{"formula": "La2Sn2O5Se2", "sg": "I4/mmm", "xc": "GGA-PBEsol", "average volume per atom [Å3/atom]": 18}
{"formula": "BaNbP₂", "sg": "R3̄m, no. 166", "xc": "rev-vdW-DF2", "remark": "without LO-TO splitting", "ω_max(Γ) [cm-1]": 329}
{"formula": "Sr2TiOsO6", "sg": "Fm-3m", "xc": "SCAN+rVV10", "average volume per atom [Å3/atom]": 12}
{"formula": "ScFeC₂", "sg": "Amm2, no. 38", "case": "keeping the ErFeC₂ lattice", "xc": "GGA-PBEsol", "density of electronic states g(E) within roughly 0.2 eV on either side of the Fermi level [states/eV per atom]": 0.610, "mean Fermi speed [10⁵ m/s]": 2.110, "spin polarization near the Fermi level [%]": -9.11, "G_VRH [GPa]": 56.02, "Hill-averaged Young's modulus [GPa]": 145.4, "highest spin magnetic moment among all atomic sites [μB]": 0.641}